{"formula": "HfV4Zr", "sg": "F-43m", "case": "neutral vanadium-on-zirconium antisite defect, relative to the pure elements, supercell of 24 atoms", "xc": "DFT-LDA", "remark": "doubtful: it includes the strain energy of another functional's geometry", "energy of formation [eV]": 0.79}
{"formula": "BMg3N3", "sg": "P4/mmm", "case": "V(Mg)^0 (4-fold site), relative to the pure elements, supercell of 56 atoms", "xc": "DFT-LDA", "remark": "doubtful: it includes the strain energy of another functional's geometry", "energy of formation [eV]": 4.92}
{"formula": "Mg3Rh3Ge", "sg": "R-3m", "case": "neutral Ge vacancy, 28-atom cell, from the pure elements", "xc": "DFT (PBEsol)", "energy of formation [eV]": 3.70}
{"formula": "MgRh3Ti2", "sg": "P4/mmm", "case": "V(Ti)^0, relative to the pure elements, supercell of 24 atoms", "xc": "SG4", "energy of formation [eV]": 2.59}
{"formula": "Ag3Al4GaSr2", "sg": "P-4m2", "case": "V(Ag)^0 (4-fold site), relative to the pure elements, supercell of 30 atoms", "xc": "r2SCAN+SOC", "remark": "doubtful: it includes the strain energy of another functional's geometry", "energy of formation [eV]": 0.87}
{"formula": "Al3As4Ga5Sb4", "sg": "Cm", "case": "As(Sb)^0 (site 3 of 4), relative to the pure elements, supercell of 32 atoms", "xc": "hybrid DFT (HSE06)", "remark": "doubtful: it includes the strain energy of another functional's geometry", "energy of formation [eV]": -0.62}
{"formula": "Mg3Ni4P4", "sg": "C2/m", "case": "B(i)^0, relative to the pure elements, supercell of 33 atoms", "xc": "DFT (r2SCAN)", "energy of formation [eV]": 1.70}
{"formula": "Co4Hf3Zr", "sg": "R-3m", "case": "V(Co)^0 (next to 5 Hf and 3 Zr), relative to the pure elements, supercell of 32 atoms", "xc": "r2SCAN+rVV10", "remark": "doubtful: it includes the strain energy of another functional's geometry", "energy of formation [eV]": 1.94}